{"compound": "NaYSSe", "space_group": "R3m", "system": "(11-20) surface, 6.0 Å film", "method": "r2SCAN meta-GGA", "IP [eV]": 4.69}
{"compound": "tetragonal Ba2Fe2OSe2F2", "space_group": "No. 139", "system": "neutral F-site vacancy (VF), 36-atom supercell", "method": "optPBE-vdW", "D(E) averaged from about 0.4 eV below to about 0.4 eV above EF [states/eV per atom]": 0.362, "spin polarization near EF [%]": -56.18, "total spin magnetic moment of the cell [Bohr magnetons]": 30.98, "largest local spin magnetic moment μ_spin [Bohr magnetons]": 3.366}